[r²SCAN+U+rVV10] SiO₂ in C2/m: modulus of rigidity = 27.3 GPa, Young's modulus of elasticity = 64.4 GPa [measured: SiO2 (amorphous, fused quartz): shear modulus 31 GPa (293 K); SiO2 (amorphous, vitreous): Young's modulus 73 GPa (298 K)]
[r2SCAN] Ag₃VO₄ in P4̄2₁c: crystal density = 6.42 g/cm3, E_compound − E_competing phases = 58 meV atom⁻¹, energy of cohesion = 4.29 eV atom⁻¹
[r²SCAN+rVV10] PtSiSb₂ in P2₁/c: crystal density = 8.42 g/cm3, E_compound − E_competing phases = 61 meV atom⁻¹, energy of cohesion = 4.47 eV atom⁻¹, DOS at the Fermi level = 0.00 per eV per atom
[r²SCAN+U+rVV10] Fe₈O₉(OH)₆ in C2: crystal density = 4.41 g/cm3, E_compound − E_competing phases = 50 meV atom⁻¹
[r²SCAN+rVV10] Hf2SnO6 in Pbcn: crystal density = 8.76 g/cm3, E_compound − E_competing phases = 33 meV atom⁻¹, energy of cohesion = 6.96 eV atom⁻¹
[r²SCAN+U+rVV10] Cr₂SnO₅ in Cc: formation energy from the elements = -2.2 eV atom⁻¹
[HSE06] Sc4Ge4NO2F27 in P1: calculated VBM–CBM gap = 2.7 eV
[r²SCAN+rVV10] ZnRh₂SiS₆ in Cm: crystal density = 4.65 g/cm3, E_compound − E_competing phases = 11 meV atom⁻¹, energy of cohesion = 4.39 eV atom⁻¹
[r2SCAN] Cu₅AlSi in P2₁/m: crystal density = 7.40 g/cm3, energy of cohesion = 4.07 eV atom⁻¹, DOS at the Fermi level = 0.245 per eV per atom
[r2SCAN] Fe3Ni24AlSi4 in Pm-3m: crystal density = 8.36 g/cm3, E_compound − E_competing phases = 25 meV atom⁻¹, energy of cohesion = 4.92 eV atom⁻¹, DOS at the Fermi level = 0.63 per eV per atom
[r2SCAN] La₈Ir₅Cu in I4̄: crystal density = 9.64 g/cm3, E_compound − E_competing phases = 9 meV atom⁻¹, energy of cohesion = 5.75 eV atom⁻¹, DOS at the Fermi level = 0.23 per eV per atom
[r2SCAN] Ba₃LaGaIr₂O₁₂ in R3m, (112̄0) surface: surface energy = 1.2 J/m^2
[r2SCAN] ZrTi₂N₄ in C2/m: crystal density = 5.54 g/cm3, E_compound − E_competing phases = 30 meV atom⁻¹, energy of cohesion = 6.60 eV atom⁻¹, DOS at the Fermi level = 0.07 per eV per atom
[r2SCAN] Na3Os5Pb2 in P-3m1: volume = 23 A^3/atom
[r2SCAN] GaHf₂O₄ in P2₁/c: volume = 13 A^3/atom
[r2SCAN] Be7Si2O11 in Pna21: crystal density = 3.02 g/cm3, E_compound − E_competing phases = 63 meV atom⁻¹, energy of cohesion = 6.27 eV atom⁻¹